Y$_{2}$VAsO$_{8}$ in I-4 was studied in SCAN, where its strong-absorption onset (α = 10 μm⁻¹) equals 3.599 eV, its optical reflectivity at a wavelength of 589 nm equals 14.25 %, its refractive index at a wavelength of 589 nm equals 2.213, its extinction coefficient k at 589 nm equals 0.000, its refractive index at a wavelength of 193 nm equals 2.239 and its extinction coefficient k at 193 nm equals 0.719.

Within r²SCAN, silicon carbide (SiC) in P3m1 (under +1.5% shear between [11-20] and [0001]) is found to have a strong-absorption onset (α = 10 μm⁻¹) of 5.091 eV, an optical reflectivity at a wavelength of 589 nm of 20.36 %, a refractive index at a wavelength of 589 nm of 2.644, an extinction coefficient k at 589 nm of 0.000, a refractive index at a wavelength of 193 nm of 3.896 and an extinction coefficient k at 193 nm of 1.174. Experiment gives unstrained SiC (4H, P63mc) a refractive index of 2.712.

RbNiO$_{6}$I in P312 (P = 6 GPa) was studied in TASK, where its strong-absorption onset (α = 10 μm⁻¹) equals 2.135 eV, its optical reflectivity at a wavelength of 589 nm equals 24.86 %, its refractive index at a wavelength of 589 nm equals 2.930, its extinction coefficient k at 589 nm equals 0.393, its refractive index at a wavelength of 193 nm equals 1.096 and its extinction coefficient k at 193 nm equals 0.845.

Ca$_{2}$Ga$_{2}$O$_{5}$ in Ima2 (-1.2% strain applied along the [010] axis) was studied in r²SCAN, where its strong-absorption onset (α = 10 μm⁻¹) equals 4.889 eV, its optical reflectivity at a wavelength of 589 nm equals 10.08 %, its refractive index at a wavelength of 589 nm equals 1.931, its extinction coefficient k at 589 nm equals 0.000, its refractive index at a wavelength of 193 nm equals 2.348 and its extinction coefficient k at 193 nm equals 0.407.